DFT results

Crystal	Space group	System	measured	Functional	Remark	Result
CdMnS₂ (cadmium manganese sulfide)	R3m, no. 160	-	Mn0.5Cd0.5S (alloy): optical gap 2.24 eV (powder, direct-gap plot, (αhν)^2, diffuse reflectance Tauc plot)	PBEsol	not the ground state	theoretical band gap 0.3 eV
RuFe2ZnC	P4/mmm	-	-	WC	-	volume 11 Å³/atom
HfZrSnTe₆ (hafnium zirconium tin telluride)	P3m1, no. 156	+1.6% biaxial strain in the (11-20) plane, other dimensions held	-	HSE06	-	theoretical band gap 0.0 eV
YAlGeO₅	Pbam, no. 55	-	-	r2SCAN	-	theoretical band gap 4.7 eV